Calculated properties

Fe2GaC (P-6m2), -3% biaxial strain in the (10-10) plane | PET-OMat-S (machine-learned potential) | energy difference ΔE with respect to the unstrained lattice 17.67 meV/atom | average in-plane normal stress (+ tensile, − compressive) -9.194 GPa
Mo3 Ti1 (No. 71) | PET-OMat-S (machine-learned potential) | average volume per atom 16 Å3/atom
Mo2 S8 Ta1 W1 (No. 8), -3.6% isotropic strain within the (100) plane | r²SCAN+D3(BJ) | longest Ta–X distance (X = first-shell neighbor) 2.417 angstrom | strain along the (100) plane normal 1.234 %
GePb8C3 (P3m1), -0.5% biaxial strain in the (0001) plane | r²SCAN+rVV10 | a-axis length 3.603 angstrom | cell length c 27.57 angstrom | crystallographic density D_x 9.462 g/cm3 | ⟨d_NN⟩ 2.441 angstrom | shortest C nearest-neighbour distance 1.849 angstrom | longest C–X distance (X = first-shell neighbor) 2.288 angstrom
Pb4HgTe5 (I4/mmm) | DFT-PBEsol (remark: doubtful: the average over energy may be far from the value at the Fermi level itself, and can even change the other way) | electronic density of states near the Fermi level (within about 0.2 eV) 0.216 states/eV per atom
Re1 Se4 V1 (No. 8), under 4 GPa | PBEsol+DMFT | theoretical band gap 0.0 eV
NdAlSi2 (P-3m1) | DFT-PBEsol | average volume per atom 20 Å3/atom
Bi1 Sb1 Sc2 Se6 (No. 8), +4.5% shear, axes [001] and [010] | r²SCAN+D3(BJ) | harmonic average of the effective mass of holes over crystal directions 0.612 m_0 | energy difference ΔE with respect to the unstrained lattice 5.269 meV/atom | shearing stress (τ) 1.442 GPa
Au2 Br4 K1 Rb5 (No. 12) | mTASK | theoretical band gap 6.0 eV
Gd1 Li1 Mg2 (No. 139) | DFT-PBEsol | formation energy from the elements 0.0 eV/atom
Cs1 H1 Sn1 (No. 11) | PET-MAD-S 1.6 (machine-learned potential) | G_Hill 7.73 GPa | Young's modulus (Voigt–Reuss–Hill average) 19.00 GPa | Poisson's ratio (Voigt–Reuss–Hill average) 0.229 | polycrystalline longitudinal sound velocity 2.322 km/s | v_t (polycrystal) 1.376 km/s | elastic-constant Debye temperature T_D 139.7 K
Co1 Ga4 Mn3 (No. 123) | DFT-PBEsol | total magnetic moment per atom 0.9 μB/atom